compound; symmetry; case; theory; remark; result
WSi2; I4/mmm; carbon trapped by the silicon vacancy, C adjacent to 1 Si and 4 W; r²SCAN; -; "Bader charge of C -1.29 e; Bader volume of C 11.4 Å³"
HF-induced Si–O scission of Si(OH)3-OSi(NH2)3 (SiON cluster model) in water; -; 3 additional explicit water molecules, 1 M etchant, associative mechanism; LC-ωPBE-D3(BJ)/SMD//B3LYP-D4; "this method missed its lab check; the change with temperature is unreliable"; log10 of the Eyring rate per bond in s⁻¹ (80 °C, 1 mol/L of etchant) 5.4
indium zinc oxide (amorphous, 2 In per 1 Zn); -; "O atom (bonded to 3 In and 1 Zn; 3.06 Å from the defect) at an O vacancy (charge +2; the missing O was bonded to 4 In and 1 Zn; nearest metals In at 2.3 Å, In at 2.3 Å, Zn at 2.4 Å, In at 2.4 Å and In at 2.5 Å)"; HSE06 on r2SCAN geometries; "such values missed their lab check; a learned potential made the glass"; quadrupole coupling C_Q of ¹⁷O -3.53 MHz
indium zinc oxide (amorphous, 5 In per 1 Zn); -; "O atom (neighbours Zn at 1.97 Å (which has 4 O), In at 2.07 Å (6 O), In at 2.14 Å (5 O); 2.97 Å from the defect) at interstitial H (charge -1; as H on metal; nearest metals In at 1.8 Å, In at 1.9 Å, In at 3.0 Å, In at 3.5 Å and Zn at 3.6 Å)"; LAK on r2SCAN geometries; "such values missed their lab check; a learned potential made the glass; usually not the lowest form at this charge"; "quadrupole coupling C_Q of ¹⁷O 2.62 MHz; field-gradient asymmetry η 0.15"